First-principles data

MgBeSn2P4 (I-4, No. 82)
functional: MS1
computed band gap: 1.56 eV

Sc2AlN3 (I4/mmm, No. 139), +2.25% [001] uniaxial strain
functional: HSE06
mean transverse strain: -0.557 %

LaHfN2 (R-3m, No. 166)
functional: PET-OMAD-S (machine-learned potential)
volume: 14.1 Å³ per atom

SrCaNH (R3m, No. 160)
functional: RPA@r²SCAN
formation energy: -0.77 eV per atom

InAl2PBi2 (P3m1, No. 156)
functional: PBEsol
elastic constant C33: 92.30 GPa
elastic constant C44: 18.07 GPa
Poisson's ratio (Hill average): 0.319
longitudinal speed of sound in a polycrystal: 3.572 km/s
transverse speed of sound in a polycrystal: 1.842 km/s
elastic Debye temperature: 198.7 K

In2AlSbAs2 (P3m1, No. 156)
functional: PET-MAD-S 1.6 (machine-learned potential)
volume: 28.5 Å³ per atom

GaGeSb (P-3m1, No. 164)
functional: SevenNet-l3i5 (machine-learned potential)
formation energy: -0.06 eV per atom

SbSeCl (C2/m, No. 12), +3% equibiaxial strain in (100)
functional: PET-MAD-S 1.6+D3(BJ) (machine-learned potential)
volume: 28.2 Å³ per atom

YScO4 (Cm, No. 8), under an applied pressure of 6 GPa
functional: HSE06
lattice constant a: 6.621 Å
lattice constant b: 3.504 Å
lattice constant c: 5.870 Å
density: 4.853 g/cm³
mean distance to the nearest neighbour: 1.892 Å
shortest distance from Y to its first shell of neighbours: 2.179 Å

Ti2S (P6_3/mmc, No. 194), at the lattice parameters of Hf2S
functional: HSE06
remark: without LO-TO splitting
highest zone-center phonon frequency: 223 cm⁻¹

monoclinic wolframite ScNbO4, +3% equibiaxial strain in (001)
functional: CHGNet 0.3.0 (machine-learned potential)
volume: 12.5 Å³ per atom

SrCaSn3O8 (Cm)
functional: PBEsol
lowest optical phonon at the zone centre (negative if imaginary): 111.3 cm⁻¹
mean electronic relative permittivity: 3.749
long-wavelength refractive index (mean over directions): 1.936